First-principles data

1. reaction 2 Ru(dmbd)(CO)3(g) + 3 SiH3CH3(g) → Ru2Si3(s) + 15/2 C2H2(g) + 6 CO(g) + 23/2 H2(g), dmbd: 2,3-dimethylbutadiene: r²SCAN+rVV10//rev-vdW-DF2 (remark: this method missed its lab check, putting depositions too far uphill) electronic energy change of the reaction, ΔE 25.50 eV, free energy change of the reaction at 200 °C, 1 bar of each gas 10.09 eV, free energy change of the reaction at 300 °C, 1 bar of each gas 7.40 eV, free energy change of the reaction at 400 °C, 1 bar of each gas 4.69 eV
2. the reaction Mo((CH3)3CN)2(N(CH3)2)2(g) + 4 N2H4(g) → Mo(s) + 12 HCN(g) + 17 H2(g): RPBE//rev-vdW-DF2 (remark: this method missed its lab check, putting depositions too far uphill) electronic energy change of the reaction, ΔE 17.37 eV, free energy change of the reaction at 200 °C, 1 bar of each gas -2.87 eV, free energy change of the reaction at 300 °C, 1 bar of each gas -6.16 eV, free energy change of the reaction at 400 °C, 1 bar of each gas -9.49 eV
3. reaction 3 Ni2Si(s) + Ni(PF3)4(g) → 1/3 Ni5P4(s) + 8/3 Ni2P(s) + 3 SiF4(g): optB88-vdW//rev-vdW-DF2 (remark: this method missed its lab check, putting depositions too far uphill) electronic energy change of the reaction, ΔE -8.86 eV, free energy change of the reaction at 200 °C, 1 bar of each gas -10.22 eV, free energy change of the reaction at 300 °C, 1 bar of each gas -10.47 eV, free energy change of the reaction at 400 °C, 1 bar of each gas -10.72 eV
4. reaction 5 Al(CH3CH(CH2)CH3)3(g) + ScCp2Cl(g) → Al3Sc(s) + AlCp(g) + AlCl(g) + CpH(g) + 15 CH3C(CH2)CH3(g) + 7 H2(g): optB88-vdW//rev-vdW-DF2 (remark: this method missed its lab check, putting depositions too far uphill) electronic energy change of the reaction, ΔE 14.48 eV, free energy change of the reaction at 200 °C, 1 bar of each gas -1.11 eV, free energy change of the reaction at 300 °C, 1 bar of each gas -3.90 eV, free energy change of the reaction at 400 °C, 1 bar of each gas -6.69 eV
5. reaction 2 Ir(Me-amd)(CO)2(g) + 11 AlH3(N(CH3)3)(g) → Ir2Al9(s) + 2 AlH2(Me-amd)(g) + 11 N(CH3)3(g) + 4 CO(g) + 29/2 H2(g), Me-amd: N,N'-dimethylacetamidinate: rev-vdW-DF2 (remark: this method missed its lab check, putting depositions too far uphill) electronic energy change of the reaction, ΔE -4.47 eV, free energy change of the reaction at 200 °C, 1 bar of each gas -16.17 eV, free energy change of the reaction at 300 °C, 1 bar of each gas -18.41 eV, free energy change of the reaction at 400 °C, 1 bar of each gas -20.67 eV
6. the reaction Co(CH2CHCH2)(CO)3(g) + 4 SiH3Cl(g) → CoSi2(s) + CH3CHCH2(g) + 2 SiCl2(g) + 3 CO(g) + 11/2 H2(g): optB88-vdW//rev-vdW-DF2 (remark: this method missed its lab check, putting depositions too far uphill) electronic energy change of the reaction, ΔE 3.13 eV, free energy change of the reaction at 200 °C, 1 bar of each gas -1.19 eV, free energy change of the reaction at 300 °C, 1 bar of each gas -2.01 eV, free energy change of the reaction at 400 °C, 1 bar of each gas -2.83 eV
7. reaction Sc(Me-amd)Cp2(g) + Al(N(CH3)2)3(g) → ScAl(s) + 3 CH3NCH2(g) + 6 C2H2(g) + 2 HCN(g) + 4 H2(g), Me-amd: N,N'-dimethylacetamidinate: r²SCAN+rVV10//rev-vdW-DF2 (remark: this method missed its lab check, putting depositions too far uphill) electronic energy change of the reaction, ΔE 26.12 eV, free energy change of the reaction at 200 °C, 1 bar of each gas 14.85 eV, free energy change of the reaction at 300 °C, 1 bar of each gas 12.87 eV, free energy change of the reaction at 400 °C, 1 bar of each gas 10.87 eV
8. the reaction RuCl2(CO)3(g) + 1/3 Al(CH3)3(g) → Ru(s) + 1/3 AlCl3(g) + CH3Cl(g) + 3 CO(g): r²SCAN+rVV10//rev-vdW-DF2 (remark: this method missed its lab check, putting depositions too far uphill) electronic energy change of the reaction, ΔE 1.61 eV, free energy change of the reaction at 200 °C, 1 bar of each gas -0.42 eV, free energy change of the reaction at 300 °C, 1 bar of each gas -0.80 eV, free energy change of the reaction at 400 °C, 1 bar of each gas -1.18 eV
9. reaction 3 NiCp2(g) + 2 SiCl4(g) + 7 H2(g) → Ni3Si2(s) + 6 CpH(g) + 8 HCl(g): rev-vdW-DF2 (remark: this method missed its lab check, putting depositions too far uphill) electronic energy change of the reaction, ΔE 0.59 eV, free energy change of the reaction at 200 °C, 1 bar of each gas -0.98 eV, free energy change of the reaction at 300 °C, 1 bar of each gas -1.40 eV, free energy change of the reaction at 400 °C, 1 bar of each gas -1.79 eV
10. the reaction Ir(CH2CHCH2)3(g) + 3/2 Al(CH3)2Cl(g) → IrAl(s) + 1/2 AlCl3(g) + 3 CH3CHCH2(g) + 3/2 C2H2(g) + 3/2 H2(g): rev-vdW-DF2 (remark: this method missed its lab check, putting depositions too far uphill) electronic energy change of the reaction, ΔE 0.92 eV, free energy change of the reaction at 200 °C, 1 bar of each gas -2.11 eV, free energy change of the reaction at 300 °C, 1 bar of each gas -2.66 eV, free energy change of the reaction at 400 °C, 1 bar of each gas -3.21 eV
11. reaction 16/3 CuAl2(s) + [CuCl]4(g) → 28/3 CuAl(s) + 2/3 [AlCl3]2(g): optB88-vdW//rev-vdW-DF2 (remark: this method missed its lab check, putting depositions too far uphill) electronic energy change of the reaction, ΔE -7.03 eV, free energy change of the reaction at 200 °C, 1 bar of each gas -6.38 eV, free energy change of the reaction at 300 °C, 1 bar of each gas -6.25 eV, free energy change of the reaction at 400 °C, 1 bar of each gas -6.12 eV
12. the reaction 2 CoH(PF3)4(g) + 9 Al(CH3)3(g) + 7/2 H2(g) → Co2Al9(s) + 8 PF3(g) + 18 CH3(g) + 9 CH4(g): r²SCAN+rVV10//rev-vdW-DF2 (remark: this method missed its lab check, putting depositions too far uphill) electronic energy change of the reaction, ΔE 25.18 eV, free energy change of the reaction at 200 °C, 1 bar of each gas 11.29 eV, free energy change of the reaction at 300 °C, 1 bar of each gas 8.67 eV, free energy change of the reaction at 400 °C, 1 bar of each gas 6.11 eV